First-principles data

r2SCAN gives MoWPt2Pd2 in Pmm2 (1 + 1 superlattice) an average distance from W to its 12 nearest neighbors of 2.765 Å.